First-principles data

Compound, Space group, Case, Theory, Remark, Result
corundum-type Ga2O3, -, "point defect F_O, charge state +1", r2SCAN, -, on-site spring constant k_min of fluorine in the most compliant direction 4.6 eV/Å²; on-site IFC of F (intermediate axis) 7.3 eV/Å²; largest eigenvalue of the on-site force-constant matrix of F 10.5 eV/Å²
Ni substituting for W at the Σ9 (114)[1-10] symmetric tilt grain boundary in bcc W, -, "34-site bicrystal (narrowest width 4.5 Å, GBs 13 Å apart) with one Ni per 0.21 nm² of GB, stretched normal to the GB plane at 0 K with the lateral cell vectors frozen", PBEsol, not checked against measurements, ideal tensile strength change Δσ_max/σ_max(clean GB) -11.4 %
YAl3N4, Cm, "point defect La_Y, atomically ordered alloy", r2SCAN with HSE06 band edges + a polaron self-interaction correction, -, no-phonon line energy for electron trapping by the defect in charge state +1 3.08 eV; reorganization energy for electron capture by the q = +1 defect 0.66 eV; average phonon energy ⟨ħω⟩ for electron trapping at a defect of charge +1 66 meV; lower bound on the Huang–Rhys factor S for electron capture in charge state +1 10.1; classical electron capture barrier for charge state +1 2.20 eV; emission linewidth at room temperature for electron capture by the +1 charge state 0.53 eV
"amorphous SiO2 after drying, with 1.4 free OH/nm² and exposed, strained Si centers", -, "Cl atom (bonded to Mo; Cl-Mo 2.30 Å; one of 2 alike) of intact adsorbed MoOCl4, adsorbed at a surface density of 0.69 × 10¹⁴ per cm²", r2SCAN on r2SCAN+rVV10 geometries, "one small patch, and a learned potential made the glass; the surface is metastable, as it has a lower form; at best metastable, as a reacted form is lower; less sure, as electrons probably drifted into a level that the hole pulls down", "final-state partial charge on Cl from Bader analysis, including the charge of the core hole 0.11 e; increase in the adsorbate's Bader electron population with the core hole (an overestimate of the charge transfer) 0.18"
a shorted capacitor of polar (Pca21) ZrO2 (001) between W(110) electrodes, -, "8 cation planes thick, bcc W strained to fit the film, abrupt single-domain model, polarization counted from cubic fluorite", PBEsol on r2SCAN+rVV10 geometries, the same calculation in HSE06 missed its lab check, electron Schottky barrier height with polarization pointing away from the interface 1.40 eV; n-type Schottky barrier with polarisation pointing towards the interface 1.51 eV; hole barrier height for polarization directed away from the interface 2.45 eV; hole barrier Φh at the interface with positive bound polarization charge 2.34 eV
InGaZnO4, P2/m, "point defect Ir_Ga, Ga and Zn ordered in rows, charge +3, spin 1/2, about Cs symmetry, nucleus: In with 6 O at 2.12 to 2.31 Å, 3.71 Å from the atom with the most spin, mean of 2 alike", r2SCAN on HSE06 geometries, -, net spin within the atom's Voronoi cell 0.001 electrons
pristine Al(111), -, "recoil ejection of Al from the surface, kick 50° from the outward normal at a random open azimuth to the Al atom, which has 9 Al-Al bonds to the surface and is outermost, 0.83 nm² cell at 0 K, one trajectory after a recoil of 6.658 eV", r2SCAN molecular dynamics, -, Al kinetic energy perpendicular to the surface at 81.51 fs 1.44 eV; Al kinetic energy perpendicular to the surface at 98.33 fs 0.98 eV; Al kinetic energy perpendicular to the surface at 119.93 fs 0.66 eV; Al kinetic energy perpendicular to the surface at 143.37 fs 0.51 eV
N2 on clean AlN(10-10), -, associative (non-dissociative) adsorption at 1.08 nm⁻², RPBE-D3//r2SCAN+rVV10, not checked against measurements, "energy of adsorption, negative when adsorption is favorable -0.37 eV"
gaseous SnF2Cl⁺, -, "singlet, cation of: chlorodifluorotin", ωB97X-D3(BJ), -, "ω_1 (harmonic, 6 modes in ascending order) 116 cm-1; ω_2 (harmonic, 6 modes in ascending order) 143 cm-1; ω_3 (harmonic, 6 modes in ascending order) 163 cm-1; ω_4 (harmonic, 6 modes in ascending order) 464 cm-1; ω_5 (harmonic, 6 modes in ascending order) 730 cm-1; ω_6 (harmonic, 6 modes in ascending order) 746 cm-1"
the reaction Co(CH2CHCH2)(CO)3* → Co(CO)3* + CH2CHCH2* on Si-terminated CoSi2(111), -, -, optB88-vdW//rev-vdW-DF2, "the same calculation in rev-vdW-DF2 missed its lab check; an adsorbed state has a lower form, perhaps behind a barrier; DFT didn't follow the whole path", activation barrier relative to the adsorbed reactant 0.86 eV
non-crystalline ZrO2, -, "reaction Zr-O + H2 → Zr-H + H-O of one molecule with one Zr-O bond, attack on Zr bonded to 6 O, cleaving one typical 2.13 Å bond to O that links 3 Zr, at 110° and 143° to that bond", r2SCAN on r2SCAN+rVV10 geometries, the same calculation in r2SCAN+rVV10 missed its lab check on reaction energies; a learned potential made the glass; other bonds change too; the search is unsure in glasses with a metal; the attacked bond doesn't fully break, "ΔE_rxn (vs. free molecule + empty glass, negative = favourable) 1.68 eV"
Si2N2O, Cmc21, "Ti on Si's site, charge -2, spin 1, about C1 symmetry, nucleus: Ti with 1 O at 1.91 Å and 3 N at 2.05 to 2.08 Å, part of the defect and with the most spin", r2SCAN on HSE06 geometries, "transition-metal guests' couplings missed their lab check; this charge is never the stable one; the ground state is unsure; the orbital term is left out, and may be large; in a test radical the isotropic part was over 25% off the all-electron value", anisotropic HFCC b(⁴⁷Ti) in A∥ = A_iso + 2b 5.07 MHz
hexagonal WC, P-6m2, DFT-r2SCAN optimised crystal structure, r2SCAN with spin–orbit coupling, -, average Fermi velocity 5.17 ×10⁵ m/s
"aqueous reaction Si(CH3)2(OH)-OSi(OH)3 + H2O (Si–O cleavage, low-k organosilicate cluster model)", -, "+3 explicit H2O, pure H2O, associative, not the lowest path found", LC-ωPBE-D3(BJ)/SMD//B3LYP-D4, this method missed its lab check, "overall free-energy barrier ΔG‡ (25 °C, largest climb from the reactants or any earlier minimum) 134.4 kJ mol⁻¹"
F/Mo3Si(110) adlayer system with atomic F on the Si termination, -, lateral cell area: 1.35 nm², RPBE//rev-vdW-DF2, "not checked against measurements; the surface itself rearranges; may be far too high, as forms that rebuild the surface were set aside", "adlayer formation energy per adsorbate at 17.7/nm², with gas-phase F2 as the reference state -3.19 eV; adlayer formation energy per adsorbate at 19.2/nm², with gas-phase F2 as the reference state -3.11 eV"
atomic boron adsorbed on molybdenum (110) with boron preadsorbed at 23.2 atoms/nm², -, lateral cell area: 1.12 nm², r2SCAN+rVV10//rev-vdW-DF2, the same calculation in rev-vdW-DF2 missed its lab check on clean surfaces, energy of formation from BH3(g) and H2(g) -2.00 eV; change in adsorption energy relative to the clean surface (positive = weaker binding) -0.93 eV
the reactant complex of the gas-phase abstraction SnCl4 + SiH3 → SnCl3 + SiH3Cl, -, doublet, ωB97X-D3(BJ), -, Sn–Cl distance (bond broken in the reaction) 2.32 Å; Mayer bond index of the Sn-Cl bond that the reaction cleaves 0.95; Si-Cl bond distance (bond that forms during the reaction) 3.30 Å; Mayer bond order of the Si–Cl bond formed in the reaction 0.07
non-crystalline Si4O5N2, -, "reaction Si-O + NH3 → Si-NH2 + H-O of one molecule with one Si-O bond, one 1.67 Å bond screened for low saddle-point and product energies, nearest neighbours 3 O plus 1 N for the attacked Si and 2 Si for the leaving O, whose bond angle is 91°", PBE0-D3(BJ) on r2SCAN+rVV10 geometries, "barely checked against measurements; a learned potential made the glass; other bonds change too; probably about 0.2 eV too low, to judge by coupled cluster on molecules; the highest of 2 saddles; the molecule is no longer intact at the start", E_act with respect to the molecule's most favorable state next to the bond 0.89 eV
Ti(cyclo[CCHCHCHCH])Cp adsorbed on Si-terminated C49-TiSi2(021) (axes a < c < b), -, -, RPBE//rev-vdW-DF2, the same calculation in rev-vdW-DF2 missed its lab check, formation energy w.r.t. Ti(s) + CH4(g) + H2(g) 10.96 eV
rutile SnO2, P42/mnm, "interstitial H, charge +1, no free-carrier scattering, averaged over directions", PBEsol (partly with r2SCAN force constants) + T-matrix and Boltzmann transport, the same calculation in r2SCAN missed its lab check on dopants that give free carriers; the defect's scattering is probably a little low, κ_lat(300 K) at a defect concentration of 1×10¹⁷ cm⁻³ 38.4 W/(m·K); phonon thermal conductivity at room temperature and a defect density of 1 × 10¹⁸ cm⁻³ 38.3 W/(m·K); κ_lat(300 K) at a defect concentration of 1×10¹⁹ cm⁻³ 37.8 W/(m·K); lattice thermal conductivity (LTC) with 1 × 10^20 defects/cm^3 at room temperature 33.8 W/(m·K); lattice thermal conductivity at room temperature for a defect concentration of 1 × 10²¹ cm⁻³ 20.4 W/(m·K)
TaCl5 adsorbed on amorphous HfO2 with 6.7 OH per nm², -, "coverage 0.84 per nm², intact", r2SCAN+rVV10, "not checked against measurements; one small patch, and a learned potential made the glass; a bond of the surface opens", "energy of adsorption, negative when adsorption is favorable -2.47 eV"
the gas-phase dissociation CBr3⁻ → CBr2 + Br⁻, -, -, ωB97M-V//ωB97X-D3(BJ), not checked against measurements, dissociation energy D_0 1.29 eV
hcp Ru(0001)/CsCl-type RuSi(110) interface, -, "bottom layer first, 15 lower to 8 upper surface cells, strain at most 0.8%, close-packed rows parallel", r2SCAN, an idealized interface, "σ_Bader(Ru, bottom) -1.0 e/nm²; net Bader charge per unit area of the upper RuSi 1.0 e/nm²"
Li4RhH4, I4/m, DFT-r2SCAN optimised crystal structure, LAK + Boltzmann transport with a constant mean free path, not checked against measurements, "transverse orbital magnetoresistance ratio averaged over three axes for field times mean free path of 100 T nm 0.25 %; transverse orbital magnetoresistance ratio averaged over three axes for field times mean free path of 1000 T nm 11 %; relative resistivity change from orbital motion in a longitudinal magnetic field, averaged over three axes at Bℓ = 100 T nm 0.14 %; relative resistivity change from orbital motion in a longitudinal magnetic field, averaged over three axes at Bℓ = 1000 T nm 6.0 %"